First-principles data

r2SCAN+rVV10 predicts that K4Po3 [No. 186] has a volume of 45.5 Å³ per atom.
time-dependent r2SCAN gives Al3WB8 [No. 166] a main peak of electron energy loss by TDDFT of 23.2 eV.
r²SCAN predicts that TiGa2ZnN4 [No. 7] has a net magnetic moment of 0.00 μB per atom.
HSE06 predicts that Tl2Li2SiO4 [No. 121] has a computed band gap of 3.54 eV.
HSE06 predicts that Li3PS4 [I-43m] has a computed least direct gap of 2.98 eV.
r²SCAN predicts that SnTi2BaO6 [No. 160] has a density of 5.78 g/cm³, an energy above competing phases of 78 meV/atom and a cohesive energy of 6.09 eV/atom.
r2SCAN with spin-orbit coupling predicts that KNbTe2 [P-6m2] has a band gap with spin-orbit coupling in r2SCAN of 0.72 eV.
PBEsol predicts that Ta3Re3Si2B [P-62m] has a logarithmic mean energy of the phonons that couple of 17.5 meV, a London penetration depth without defects of 91 nm, a coherence length without defects of 85 nm, a spread of the superconducting gap over the Fermi surface of 28 % and a product of λ and the phonons' mean square energy of 316 meV².
r2SCAN+rVV10 gives Ca2P [No. 166] a net magnetic moment of 0.00 μB per atom.
r2SCAN, for the best-conducting or the mean polarisation gives Al2Pt2Sr [No. 139] an energy of the lowest plasmon for the best-conducting or the mean polarisation of 13.87 eV.
r2SCAN+rVV10 with independent particles and HSE06's gap, at 589 nm predicts that CdCs2I2Cl2 [No. 139] (gap: HSE06, wavelength: 589, thickness: 500) has a refractive index at 589 nm, if that lies below the direct gap of 1.90 and a birefringence at 589 nm, if that lies below the direct gap of 0.102.
r²SCAN predicts that Nb2NO6F [No. 8] has a net magnetic moment of 0.00 μB per atom.
r²SCAN predicts that AlGeF7 [No. 74] has a volume of 12.6 Å³ per atom.
r²SCAN predicts that PtK3H6 [No. 164] has a volume of 20.9 Å³ per atom.
Boltzmann equation in PET-MAD, on a structure that the potential relaxed and DFT didn't predicts that HgSrGeSe4 [No. 40] (temperature: 300) has a share of the lattice thermal conductivity that is tunnelling between modes at 300 K by the Boltzmann equation in a learned potential of 24 %, a share of the heat-carrying phonons' scattering that is by four-phonon collisions at 300 K by the Boltzmann equation in a learned potential of 16 % and a free path beyond which half of the heat is carried at 300 K by the Boltzmann equation in a learned potential of 8.3 nm.
DD-RSH-CAM with spin-orbit coupling predicts that Ti3La4O12 [No. 148] has a computed excess of the least direct gap over the band gap by DD-RSH-CAM of 0.00 eV.
PBEsol predicts that Hf2La3N6 [No. 139] has a net magnetic moment of 0.00 μB per atom.
HSE06, on the structure from r2SCAN, of the electrons alone, at long wavelengths gives PbCd(CO3)2 [R-3] a birefringence in HSE06 of 0.214 and a refractive index in HSE06 of 1.808.
r²SCAN predicts that Ca2LaSbO6 [Pc] has a bulk modulus of 135 GPa.
r2SCAN+D4 gives WNbNO7 [No. 44] a computed least direct gap of 1.71 eV.
the Wannier-Mott model (on r2SCAN's masses and permittivity) gives TaCsS3 [No. 36] a radius of the exciton by the Wannier-Mott model of 4.8 Å and a binding energy of the exciton by the Wannier-Mott model of 0.282 eV.
r2SCAN+rVV10 gives SrInN [P4/nmm] a share of sunlight that a flat surface absorbs of 54 %, a plasmonic quality −ε1/ε2 at 1064 nm of 0.85, a reflectance at 1064 nm of 64 %, a transmittance of daylight through a film 10 nm thick of 57 %, a contrast of the reflectance between polarisations at 1064 nm of 45 points and a ratio of the second-greatest to the greatest of the three principal plasma energies of 1.
PBEsol gives Cu3ZrSe4 [P-43m] a formation energy of -0.51 eV per atom.
optB86b-vdW predicts that B1 SrSe has a formation energy of -2.15 eV per atom. As measured, it has a formation enthalpy of -385.8 kJ/mol (298 K).